Formula, Space group, System, Method, Remark, Formation energy from the elements [eV per atom], measured
trigonal ordered Mg0.5Zn0.5O, P3m1, -, PBE, doubtful: it includes the strain energy of another functional's geometry, -2.08, -
Sn2Pt2S3Se5, -, isolated sheet, PET-OMat-S (machine-learned potential), -, -0.39, -
rhombohedral LaY2H6F3, R-3m, -, SevenNet-l3i5 (machine-learned potential), -, -1.69, -
trigonal Rb2Sb2Al2O7, P-3m1, -, LDA, doubtful: it includes the strain energy of another functional's geometry, -2.33, -
rutile molybdenum dioxide, P4_2/mnm, -, PBE, -, -1.76, "formation enthalpy -130 kcal/mol (tetragonal, TiO2 type, 298 K)"
rhombohedral Li4TaBiNb2O12, R3, -, revPBE, -, -2.07, -
cubic BaCaSn2O6, Fm-3m, -, vdW-DF2, -, -2.24, -
tetragonal FeRuZnGe, I4/mmm, -, PET-OMat-S (machine-learned potential), -, 0.00, -
hexagonal MoSeTe, P6_3mc, "isolated sheet, 1-layer-thick film", r2SCAN+rVV10, doubtful: it includes the strain energy of another functional's geometry, -0.42, -
L12 AuPd3, -, -, PET-OMat-S (machine-learned potential), -, -0.07, -
hexagonal CaMg2, P6_3/mmc, -, r2SCAN, -, -0.13, "formation enthalpy -40.2 kJ/mol (Laves phase, 298 K, Sn solution calorimetry)"
hexagonal NiCo2SiGe, P-6m2, -, PBEsol, doubtful: it includes the strain energy of another functional's geometry, -0.32, -
rhombohedral Sb2STe2, R3m, "isolated sheet, 1-layer-thick film", PBE+D3(BJ), -, -0.08, -
In4AlSb4As, P1, -, PBE, -, -0.16, -
rhombohedral Mg2HgZn2Te5, R3m, -, PBE, -, -0.55, -
trigonal Mn2P2As3Br3, P31m, -, rev-vdW-DF2, -, -0.22, -